Computed values

DFT (r2SCAN) predicts that Ag<sub>5</sub>KF<sub>8</sub> (space group P1) has a distance to the next valence band of its spin of 0.02 eV. r2SCAN+U predicts that HgCoV2O7 (space group C2) has a distance to the next valence band of its spin of 0.13 eV.